First-principles data

Task: estimate the PBEsol result for Pb4Ir2Pt2C3N (Fmmm).
Answer: density of states within about 0.4 eV of the Fermi level 0.384 states/eV per atom

Task: estimate the MACE-MPA-0 (machine-learned potential) result for ordered BaZn0.5Cd0.5Sn (C2/m).
Answer: elastic Debye temperature 189.8 K